Calculated properties

[DFT-PBEsol] CuPSe [Pnma, No. 62]: θ_D^el = 294.5 K
[MACE-MPA-0 (machine-learned potential)] Mo5WTiTa [P42/mmc, No. 131]: θ_D^el = 388.7 K
[DFT-HSE06] V2CdCaO7 [C2, No. 5]: θ_D^el = 392.8 K
[DFT-PBEsol] CoTiAs [Pnma, No. 62]: θ_D^el = 523.6 K